First-principles data

Cu2GaAlSeS3 in P1, no. 1 | DFT-r2SCAN | hole mass (harmonic mean over directions): 0.554 m_e | highest zone-centre vibration of the computed cell: 432.1 cm⁻¹ | energy of mixing from Cu2GaAlSe4 and Cu2GaAlS4 in the I-4 structure: 5.148 meV/atom